Simulation summary

## Na2CO3 [C2/m], +2% biaxial strain in the (010) plane, other dimensions held
r²SCAN results
mean nearest-neighbor separation: 1.680 Å
shortest Na–X distance (X in the first shell): 2.303 Å
maximum first-shell Na–neighbour separation r_max: 3.224 Å